formula & symmetry & method & remark & result \\
\hline
Cr$_8$Mn$_3$NiS$_{16}$ & R3m, No. 160 & r2SCAN shifted to the HSE06 gap & - & theoretical absorption threshold measured from the band-gap energy 0.22 eV; lowest photon energy with direct absorption coefficient α$_{dir}$ ≥ 10 μm⁻¹ 2.00 eV; optical absorption coefficient for vertical transitions at a wavelength of 589 nm 23 per μm; theoretical maximum power conversion efficiency of a 0.5 μm thick solar cell from direct absorption 23.7 % \\
SnMn$_3$O$_8$ & R-3m, No. 166 & r2SCAN+U & - & electron DOS effective mass 4.6 m0; effective density of states at the conduction band edge at 300 K 2.5e+20 per cm³; energy of the next same-spin conduction band above the lowest conduction band 0.07 eV; effective mass of a hole (m*$_h$) 4.8 m0; m*$_{DOS}$,h 10 m0; effective density of states at the valence band edge at 300 K 8.1e+20 per cm³ \\
ordered Cs$_{0.5}$Rb$_{0.375}$K$_{0.125}$H & R-3m, No. 166 & r2SCAN+rVV10 & - & effective hole mass parallel to the ab plane 1.1 m0; m*$_h$,∥c 0.87 m0 \\
Ga$_2$V$_4$CN & P-3m1, No. 164 & r2SCAN & - & 2p orbital population per C atom (occupied states) 3.2; occupied C 2p band center relative to the Fermi level -4.71 eV; 2p orbital population per N atom (occupied states) 4.1; occupied N 2p band center relative to the Fermi level -6.68 eV \\
Tb5Ru19P12 & P-62m & r2SCAN & - & mean atoms-in-molecules (AIM) charge on Tb 1.66 e; mean atoms-in-molecules (AIM) charge on Ru -0.17 e; mean atoms-in-molecules (AIM) charge on P -0.41 e \\
Al$_2$Pd$_3$Sr$_3$ & Pnma, No. 62 & r2SCAN & - & zz component of the Al electric-field-gradient tensor in its principal axis system -1.62 ×10²¹ V/m²; (V$_{xx}$ − V$_{yy}$)/V$_{zz}$ at the Al site 0.81; absolute value of eQV_zz/h at the aluminum nucleus 5.75 MHz; highest ν$_{NQR}$(Al) 1.57 MHz \\
ordered Ba$_{0.5}$Ca$_{0.5}$CO$_3$ & P2$_1$/m, No. 11 & r2SCAN & - & electron effective mass m$_e$* along the b direction 1.1 m0; electron m* at 24° relative to the c axis 1.4 m0; electron effective mass m* along a direction tilted 24° from the reciprocal axis a* 5.1 m0 \\
Ba2HfZrO6 & Fm-3m & r2SCAN+SOC & - & valence-band spin splitting Δ$_v$ 0.00 meV; VB spin-splitting coefficient α 0.00 eV Å; split-off gap in the conduction band 0.16 eV; SOC-induced conduction-band spin splitting 0.00 meV; coefficient α of the linear-in-k spin splitting in the conduction band 0.00 eV Å \\
AcNaO$_2$ & I4$_1$/amd, No. 141 & r2SCAN & - & energy separation between the two highest valence bands 0.00 eV \\
Rh$_3$NbMg$_2$ & P-3m1, No. 164 & r2SCAN & - & mean Mg Bader volume 5.1 Å^3; mean Nb Bader volume 13.3 Å^3; mean Rh Bader volume 22.3 Å^3 \\
La$_4$SeBr$_5$ & C2/m, No. 12 & r2SCAN+rVV10 & - & density of electronic states at ε$_F$ 0.26 per eV per atom \\
RhAc$_2$Si$_3$ & Fmmm, No. 69 & r2SCAN & - & color coordinate L* 75; a* -2; b* 2; C* 3 \\
C$_{15}$H$_{10}$BBrF$_2$N$_2$ & P-1, No. 2 & r2SCAN+rVV10 & - & electron effective mass m$_e$* along the b direction 1.5 m0; electron effective mass along an axis tilted 12 degrees from [101] 17 m0; electron effective mass along an axis tilted 25 degrees from [10−1] 38 m0 \\
HfZn3Ga3 & R-3m & r2SCAN & - & formation energy from the elements -0.19 eV atom⁻¹ \\
HfCuNaSe$_3$ & Pnma, No. 62 & r2SCAN & - & energy separation between the two highest valence bands 0.00 eV \\
Bi$_2$Au & Fm-3m, No. 225 & r2SCAN+rVV10 & metallic, and in good metals electrons carry most of the heat & B/G 13.1; v$_l$ 2.64 km s⁻¹; speed of sound (transverse waves) 0.69 km s⁻¹; Debye velocity 0.79 km s⁻¹; Debye temperature 77 K; minimum lattice thermal conductivity 0.24 W/m·K \\
Eu$_2$SI & R-3m, No. 166 & r2SCAN+rVV10 & - & Eu-site μ$_{spin}$ magnitude (incl. SOC) 6.84 μB \\
Tm$_5$Si$_3$C & P6$_3$/mcm, No. 193 & r2SCAN & - & color coordinate L* 73; a* -4; b* -2; C* 4 \\
HgNaPS$_4$ & I-4, No. 82 & r2SCAN+rVV10 & - & effective hole mass parallel to the ab plane 1.9 m0; m*$_h$,∥c 4.8 m0 \\
Sc2BrCl3 & C2/m & r2SCAN+rVV10 & - & m$_e$* 2.60 m0 \\
Pr$_2$GeO$_4$CN$_2$ & P-1, No. 2 & r2SCAN & - & 2p orbital population per C atom (occupied states) 1.9; occupied C 2p band center relative to the valence band maximum -4.48 eV; 2p orbital population per O atom (occupied states) 4.9; occupied O 2p band center relative to the valence band maximum -2.91 eV; 2p orbital population per N atom (occupied states) 3.9; occupied N 2p band center relative to the valence band maximum -2.78 eV \\
Sc3Zr2In3 & Immm & r2SCAN & - & d(log moment)/d(log volume) 3.43; bulk modulus under hydrostatic loading 78.5 GPa \\
CoMn$_3$Ti$_4$ & P4/mmm, No. 123 & r2SCAN & - & titanium 3d density of states at the Fermi energy per eV per titanium atom 0.44; manganese 3d density of states at the Fermi energy per eV per manganese atom 0.81; cobalt 3d density of states at the Fermi energy per eV per cobalt atom 0.17 \\
Ni$_7$LuO$_{12}$ & Im-3, No. 204 & r2SCAN+U & - & unscreened Drude plasma energy 2.65 eV; solar absorptivity of the opaque material 63 %; daylight transmission at 10 nm thickness 58 %; mean imaginary dielectric constant ε₂ due to interband transitions at wavelengths of 800 to 2500 nm 13 \\